Computed values

According to PBE0-D3(BJ), the gas-phase reaction [GaCl2(NMe2)]2 → 2 GaCl2(NMe2) (remark: not checked against measurements) has a dissociation enthalpy at 298 K of 232.6 kJ/mol and a reaction entropy at 298 K and 1 bar of 221 J/(mol K).
According to ωB97M-V//PBE0-D3(BJ), the gas-phase reaction [AlCl2(SMe)]2 → 2 AlCl2(SMe) (remark: not checked against measurements) has a dissociation enthalpy at 298 K of 202.8 kJ/mol, a Gibbs energy of reaction at 298 K and 1 bar of 142 kJ/mol, a Gibbs energy of reaction at 500 K and 1 bar of 101 kJ/mol and a Gibbs energy of reaction at 700 K and 1 bar of 62 kJ/mol.
According to PBE0-D3(BJ), the gas-phase reaction [AlH2(SMe)]2 → 2 AlH2(SMe) (remark: not checked against measurements) has a dissociation enthalpy at 298 K of 193.9 kJ/mol and a reaction entropy at 298 K and 1 bar of 187 J/(mol K).
According to CCSD(T)//PBE0-D3(BJ), the gas-phase reaction [InMe2(NEtMe)]2 → 2 InMe2(NEtMe) (remark: not checked against measurements) has a dissociation enthalpy at 298 K of 214.1 kJ/mol.
At the ωB97M(2)//PBE0-D3(BJ) level, the gas-phase reaction [Zn(OMe)2]2 → 2 Zn(OMe)2 (remark: not checked against measurements) shows a dissociation enthalpy at 298 K of 169.4 kJ/mol.
At the ωB97M(2)//PBE0-D3(BJ) level, the gas-phase reaction [BH2Br]2 → 2 BH2Br (remark: not checked against measurements) shows a dissociation enthalpy at 298 K of 92.6 kJ/mol.
At the ωB97M-V//PBE0-D3(BJ) level, the gas-phase reaction [MgMe2]2 → 2 MgMe2 (remark: not checked against measurements) shows a dissociation enthalpy at 298 K of 98.4 kJ/mol, a Gibbs energy of reaction at 298 K and 1 bar of 61 kJ/mol, a Gibbs energy of reaction at 500 K and 1 bar of 33 kJ/mol and a Gibbs energy of reaction at 700 K and 1 bar of 6 kJ/mol.
At the r²SCAN+rVV10//PBE0-D3(BJ) level, the gas-phase reaction Mo2O2Cl6 → 2 MoOCl3 (remark: not checked against measurements; a ground state's spin is unsure) shows a dissociation enthalpy at 298 K of 106.9 kJ/mol.
At the ωB97M(2)//PBE0-D3(BJ) level, the gas-phase reaction [GaH]2 → 2 GaH (remark: not checked against measurements) shows a dissociation enthalpy at 298 K of 111.8 kJ/mol.
According to optB88-vdW//PBE0-D3(BJ), the gas-phase reaction Nb2(CH3O)10 → 2 Nb(CH3O)5 (remark: not checked against measurements) has a dissociation enthalpy at 298 K of 140.7 kJ/mol.
According to ωB97M-V//PBE0-D3(BJ), the gas-phase reaction [InH2Et]2 → 2 InH2Et (remark: not checked against measurements) has a dissociation enthalpy at 298 K of 99.1 kJ/mol, a Gibbs energy of reaction at 298 K and 1 bar of 42 kJ/mol, a Gibbs energy of reaction at 500 K and 1 bar of 0.0 kJ/mol and a Gibbs energy of reaction at 700 K and 1 bar of -41 kJ/mol.
At the CCSD(T)//PBE0-D3(BJ) level, the gas-phase reaction [GaMe2Et]2 → 2 GaMe2Et shows a dissociation enthalpy at 298 K of 30.3 kJ/mol.
According to PBE0-D3(BJ), the gas-phase reaction [ZnMe(vinyl)]2 → 2 ZnMe(vinyl) (remark: not checked against measurements; the dimer is a loose pair) has a dissociation enthalpy at 298 K of 32.3 kJ/mol and a reaction entropy at 298 K and 1 bar of 164 J/(mol K).
At the PBE0-D3(BJ) level, the gas-phase reaction [AlMe2(OMe)]2 → 2 AlMe2(OMe) (remark: not checked against measurements) shows a dissociation enthalpy at 298 K of 241.3 kJ/mol and a reaction entropy at 298 K and 1 bar of 204 J/(mol K).
According to r²SCAN+rVV10//PBE0-D3(BJ), the gas-phase reaction Cu3Cl3 → 3 CuCl (remark: not checked against measurements) has a dissociation enthalpy at 298 K of 606.3 kJ/mol.
At the CCSD(T)//PBE0-D3(BJ) level, the gas-phase reaction [InMe2(SMe)]2 → 2 InMe2(SMe) (remark: not checked against measurements) shows a dissociation enthalpy at 298 K of 160.6 kJ/mol.